Calculated properties

At the vdW-DF2 level, an O_i[0] center in monoclinic Ga7Zn5La [#5] (26-atom cell) shows a density of states within about 0.4 eV of the Fermi level of 0.366 states/eV per atom. At the r²SCAN level, a He_i[0] center in trigonal HfY2P3 [#164] (24-atom cell) shows a largest shift of a host atom of 0.087 Å. According to GGA-PBEsol, a Cu_Fe center in epsilon-FeSi [#198] (1 in 16) has a substitution energy of 1.18 eV. At the rev-vdW-DF2 level, Bi substituting for Te (site 2 of 2) in Ag2ZnSnSTe3 [Cm] (1 in 12) (remark: doubtful: it includes the strain energy of another functional's geometry) shows a substitution energy of 0.62 eV. At the PET-OMat-S+D3(BJ) (machine-learned potential) level, orthorhombic Ga4Se3S [#26] shows a shear modulus (Hill average) of 19.04 GPa, a Young's modulus (Hill average) of 47.24 GPa and a Poisson's ratio (Hill average) of 0.240. According to r²SCAN, AlTa2C MAX phase(10-10) (13.3 Å film) has a work function of 4.23 eV. At the HSE12s level, a Zn_Al[0] center in tetragonal AlZn3 [#139] (32-atom cell) shows a density of states within about 0.4 eV of the Fermi level of 0.260 states/eV per atom. At the r2SCAN-L level, orthorhombic SnAu2SrS4(010) [#23] (19.0 Å film) shows an electron affinity of 4.04 eV. According to SG4, cubic Ti3Se [#223] has a volume of 15.2 Å³ per atom. At the r²SCAN level, tetragonal Pt4Sc5Mg(101) [#123] (9.8 Å film) shows a surface energy of 1.65 J/m². According to r²SCAN, Ba4PdCuZn2 [P-6m2] has a formation energy of -0.29 eV per atom. According to GGA-PBEsol, orthorhombic Ni2Co2GeSi3(110) [#42] (8.8 Å film) has a mean distance to the nearest neighbour of 2.301 Å, a distance between the film's outermost nuclei of 7.061 Å and a shortest distance between two atoms of 2.232 Å. At the GGA-PBEsol level, a Sb_As center (next to 1 As) in orthorhombic AlInAs2 [#38] (1 in 18) shows a density of states within about 0.4 eV of the Fermi level of 0.327 states/eV per atom. At the r²SCAN level, WRu2Ga [P4/mmm] shows a lattice constant a of 2.984 Å and a lattice constant c of 6.315 Å. According to LDA, a Pb_In center (4-fold site) in orthorhombic In3Zn4La2Mg [#21] (1 in 9) (remark: doubtful: it includes the strain energy of another functional's geometry) has a substitution energy of 0.10 eV. According to r²SCAN, monoclinic Tl2Te3(010) [#15] (9.7 Å film) has an electron affinity of 3.78 eV.